Calculated properties

Calculations on B diffusion along the Σ13 (510)[001] symmetric tilt grain boundary in bcc Mo with PBEsol (remark: the same calculation in r2SCAN missed its lab check) yield an energy of B in the substitutional position above its ground-state configuration there of 1.84 eV and a relative energy of interstitial B, referenced to the most stable B state there of 0.00 eV.
With r2SCAN, we obtain for a defect pair of Al at the Y position and Al at the Y position in cubic Y₂O₃ (space group Ia-3, cubic) (defect charge 0, 6-fold Y site (Y–O 2.25–2.33 Å) and 6-fold Y site (Y–O 2.28 Å)) a Bader partial charge q on one oxygen atom lying 1.5 Å from the defect center of -1.52 e, a Bader partial charge q on one oxygen atom lying 1.7 Å from the defect center of -1.55 e, a Bader partial charge q on one oxygen atom lying 2.5 Å from the defect center of -1.54 e, a Bader partial charge q on one oxygen atom lying 2.7 Å from the defect center of -1.56 e, a Bader partial charge q on one yttrium atom lying 2.7 Å from the defect center of 2.21 e and a net Bader charge of one oxygen atom located 2.8 Å from the center of the defect, for the lower-valued of 2 kinds of site there of -1.58 e.
With HSE06 on r2SCAN geometries, we obtain for a Ga atom (bonded to 4 O; 3.55 Å from the defect) at an O vacancy (charge +2; the missing O was bonded to 1 In and 2 Ga; nearest metals Ga at 1.9 Å, Ga at 2.3 Å, In at 2.5 Å, In at 3.0 Å and Ga at 3.2 Å) in amorphous In-Ga-Zn oxide (In:Ga:Zn = 2:3:1) (remark: such values missed their lab check; a learned potential made the glass) a ⁷¹Ga quadrupolar coupling constant C_Q of -19.5 MHz.
Calculations on a C atom (bonded to H and 3 F) of intact adsorbed CHF3 on fluorinated (-111) surface of monoclinic HfO₂ with 18.3 F atoms per nm² (adsorption density 0.76 nm⁻²) with PBEsol ΔSCF on r2SCAN+rVV10 geometries (remark: its lab check passed, but had no case like this; the surface is metastable, as it has a lower form) yield a C 1s BE (vs. E_vac of the adsorbate-free surface, one-point calibration to experiment) of 298.47 eV.
Calculations on one impact of a neutral 5 eV Cl atom on bare W(110) slab (projectile launched perpendicular to the surface, aimed to miss top-layer tungsten by 0.87 Å and tungsten 2.1 Å deep by 0.84 Å, 0 K substrate, depths taken from the highest host atom, negative above it) with r2SCAN molecular dynamics (remark: the total energy wasn't well conserved; one trajectory, not a mean) yield an E_k(slab) after 1.3 fs of 0.00 eV, an E_k(slab) after 11.4 fs of 0.01 eV, an E_k(slab) after 20.9 fs of 0.03 eV, an E_k(slab) after 32.9 fs of 0.30 eV, an E_k(slab) after 34.9 fs of 0.65 eV and an E_k(slab) after 46.4 fs of 2.48 eV.
With PBEsol ΔSCF on r2SCAN+rVV10 geometries, we obtain for an O atom (in a molecule with no bond to the surface; bonded to H and S; donating an H bond to O) of intact adsorbed MeSO3H on Si(100)-(2×1):H,OH with one of each on every dimer and all OH along the same edge of the row (adsorption density 0.85 nm⁻²) (remark: its lab check passed, but had no case like this; the surface is metastable, as it has a lower form; at best metastable, as a reacted form is lower) an O 1s BE (vs. E_vac of the adsorbate-free surface, one-point calibration to experiment) of 538.09 eV.
With r2SCAN, we obtain for an O atom (bonded to 1 In and 3 Zn; 3.51 Å from the defect) at an O vacancy holding two H (charge +2; as one H on metal and a hydroxyl; the missing O was bonded to 2 In and 2 Zn; nearest metals Zn at 1.9 Å, Zn at 1.9 Å, In at 2.6 Å, In at 2.9 Å and Zn at 3.3 Å) in amorphous In-Zn-O with In:Zn = 1:5 (remark: such values missed their lab check; a learned potential made the glass; the sign means little, as η is near 1) an oxygen-17 quadrupolar coupling C_Q of -2.46 MHz and an asymmetry parameter of the nuclear quadrupole interaction of 0.98.
With PBEsol, we obtain for palladium atoms randomly occupying aluminum lattice sites in cubic Al₃Sc (space group Pm-3m, cubic) (defect-to-lattice-site ratio 12.0:100, corresponding to 16% of the aluminum positions) an rms displacement u_rms of atoms from their lattice sites of 0.09 Å and an ε₁,max over all cells, relative to the perfect crystal at equal volume, ±2 points of 0.2 %.
With r2SCAN with a full core hole, we obtain for an O atom (neighbours In at 2.02 Å (which has 5 O), In at 2.08 Å (5 O), In at 2.17 Å (6 O), In at 2.58 Å (6 O)) in amorphous indium gallium zinc oxide with an atomic ratio of In:Ga:Zn = 5:1:6 (defect-free, melt-quenched sample 6, broadened by 1 eV, energy scale aligned to the experimental peak of ZnO) (remark: not checked against measurements; a learned potential made the glass) an O K-edge XAS peak cross-section (1st of 2 peaks) of 0.85 Mb and a σ_peak (O K-edge, 2nd of 2 peaks) of 0.84 Mb.
With r2SCAN ΔSCF on r2SCAN+rVV10 geometries, we obtain for a C atom (in CO; bonded to O, and to Ti of the surface) of the adsorbed product of the step CoCp(CO)2 → Co(C5H5)(CO)* + CO* on bare (100) face of TiN (adsorption density 0.86 nm⁻²) (remark: not checked against measurements; the product may have lower forms) a C 1s CLS (ref. C bonded to O and Co in gaseous Co(C5H5)(CO)2, work function of the adsorbate-free surface added) of -4.21 eV, an initial-state part of the C 1s shift (relative to C bonded to O and Co in gaseous CoCp(CO)2, after adding the adsorbate-free surface's work function) of -0.62 eV and a final-state (screening) part of the C 1s shift (relative to C bonded to O and Co in gaseous CoCp(CO)2, after adding the adsorbate-free surface's work function) of -3.59 eV.
With DD-PBE0 on HSE06 geometries, we obtain for a defect pair of N at the As position and a H interstitial defect in zincblende GaAs (charge 0, spin 1/2, about C3v symmetry, nucleus: As with 4 Ga at 2.45 to 2.46 Å, 10.3 Å from the atom with the most spin, mean of 3 alike) (remark: the isotropic part lacks core polarization) a Fermi contact hyperfine constant of ⁷⁵As of 9.32 MHz and a ⁷⁵As dipolar hyperfine coupling A_dip (A∥ = A_iso + 2A_dip) of 0.31 MHz.
With rev-vdW-DF2, we obtain for the reaction CH3OH* → CH3O* + H* on Ru(0001) precovered with 1.3 dmbd per nm² (1.59 nm² cell, dmbd: 2,3-dimethylbutadiene) (remark: not checked against measurements) an energy of reaction with all species adsorbed separately of -0.70 eV.
Calculations on the ligand transfer F* + Hacac → acac* + HF, which hands acac to a top Sc atom (originally bonded to 6 F) on sixfold-coordinated site on ScF₃(100) (periodic surface cell, 1.62 nm² in area) with HSE06-D3(BJ)//r2SCAN+rVV10 (remark: r2SCAN+rVV10 missed its lab check on barriers; a higher saddle may lie on the way; a lower path may exist; the barrier may be largely the molecule's release from another site; the saddle covers only part of the step) yield an intrinsic barrier from the adsorbed state of 0.80 eV, a transition-state energy vs. reactants at infinite separation of -1.01 eV and a backward barrier from the adsorbed product state of 0.16 eV.
Calculations on an O atom (bonded to 1 In, 1 Ga and 2 Zn; 3.70 Å from the defect) at an O vacancy (charge +2; the missing O was bonded to 1 Ga and 2 Zn; nearest metals Zn at 2.3 Å, Zn at 2.4 Å, Zn at 2.9 Å, Ga at 3.0 Å and Ga at 3.1 Å) in amorphous indium gallium zinc oxide with an atomic ratio of In:Ga:Zn = 1:3:6 with HSE06 on r2SCAN geometries (remark: such values missed their lab check; a learned potential made the glass; includes a lasting rearrangement of the glass; the sign means little, as η is near 1) yield an oxygen-17 quadrupolar coupling C_Q of 2.04 MHz.
Calculations on Be on C's site next to a vacancy of C in C (space group Fd-3m) (charge -1, spin 1/2, about Cs symmetry, nucleus: C with 4 C at 1.53 to 1.54 Å, 2.43 Å from the atom with the most spin, mean of 2 alike) with r2SCAN on HSE06 geometries (remark: in a test radical the isotropic part was over 25% off the all-electron value) yield an isotropic HFCC for ¹³C of 29.2 MHz and a ¹³C anisotropic hyperfine parameter b (A∥ = a + 2b) of 4.38 MHz.
Calculations on the etch step (*Ge)GeBr3 + Br(g) → *Ge• + GeBr4(g) (Br• breaking the last Ge-Ge back bond; once the site has reacted with 2 HBr) on Ge(111) covered by 1 ML H (one per top Ge atom) (periodic surface cell, 1.25 nm² in area) with HSE06-D3(BJ)//r2SCAN+rVV10 (remark: not checked against measurements; its electronic state is in doubt) yield an energy to desorb the gaseous product of 0.65 eV.